Calculated properties

1. bare (0001) face of ruthenium, reaction Ru(EtCp)(NC4H4) → Ru(EtCp)* + NC4H4* (Ru(EtCp)(NC4H4) = (ethylcyclopentadienyl)(pyrrolyl)ruthenium) at a full inhibitor layer of butanethiol (bound by BuSH → C4H9S* + ½ H2; 5.7 per nm²), less one molecule per cell,, in-plane cell area 1.57 nm², pressure of the gas 10 Pa: transition-state theory on optB88-vdW//r2SCAN+rVV10 (remark: not checked against measurements; an unconfirmed saddle; the inhibitors move aside, over an unknown barrier; the top may be a constrained point on the way into the layer; with estimated vibrations) log10 of net reaction events per site per second at 150 °C, disregarding competing reactions -22.5, log10 of net reaction events per site per second at 250 °C, disregarding competing reactions -19.0, log10 of net reaction events per site per second at 350 °C, disregarding competing reactions -18.0
2. amorphous 2:2:1 indium-gallium-zinc oxide, In atom (bonded to 5 O at 2.09 to 2.27 Å) (the higher in coupling of 2 such), non-defective cell, melt-quench realization 7: LAK on r2SCAN geometries (remark: such values missed their lab check, which had only other elements; a learned potential made the glass) C_Q(¹¹⁵In) 323 MHz